{"formula": "gaseous Mo(CO)5(SMe2)", "case": "name: pentacarbonyl(dimethyl sulfide)molybdenum", "xc": "ωB97M-V//ωB97X-D3(BJ)", "proportion of Mo 4d character in the vertically ionised molecular orbital [%]": 65, "proportion of O 2p character in the vertically ionised molecular orbital [%]": 17, "proportion of C 2p character in the vertically ionised molecular orbital [%]": 12, "RMS radius of the orbital vacated by vertical ionization [Å]": 1.9}